Simulation summary

gaseous Co(SiH3)(CO)3, name: tricarbonyl(silyl)cobalt by ωB97X-D3(BJ) → cobalt–silicon distance 2.115 Å, minimum Co–C distance between central atom and ligand 1.767 Å, longest centre–ligand distance r_max(Co–C) 1.799 Å, smallest C–Co–C bond angle 100 degrees, largest C–Co–C bond angle 129 degrees, min ∠C-Co-Si 91 degrees